First-principles data

When a two-dimensional (2D) nanosheet of ZrSnS$_{4}$ (P2$_{1}$/m) (layer count 2) is calculated with LDA, the ionization energy is 6.75 eV.
We ran r2SCAN+D3(BJ) on a neutral La vacancy defect in LaTaN$_{2}$O (Pbcm) (40-atom supercell, referenced to the pure elements) and found that its formation enthalpy is 10.32 eV.
When the (10-10) face of FePt$_{5}$ (P-62m) (4.1 Å thick film) is calculated with HSE06, the density of states within about 0.2 eV of the Fermi energy is 0.491 states/eV per atom and the largest local magnetic moment (spin contribution) is 3.708 Bohr magnetons.
We ran LDA on the (100) surface of ZrCoSi (P4/nmm) (16.7 Å film) and found that its WF is 4.13 eV.